Calculated properties

Calculations on 2L In2S3 (α-In2Se3 type, fourfold sides inward, AcBbA BcCaB) (out-of-plane pressure of 4 GPa, stacking labeled bottom to top, anions in uppercase) with HSE06 on r²SCAN+rVV10 geometries (remark: not checked against measurements; a layer's own planes slip at some shifts, so it may keep its form only by symmetry) yield an interlayer electrostatic potential difference (top minus bottom, averaged over each layer's atoms) of 45.3 mV.